First-principles data

r2SCAN+rVV10 predicts that rock-salt SrO with 8 Ba for Sr in 16 formula units (one quasi-random cell, stress-free) (remark: not checked against measurements) has an energy difference from 0.5 B1 SrO + 0.5 B1 BaO of 60.5 meV per formula unit.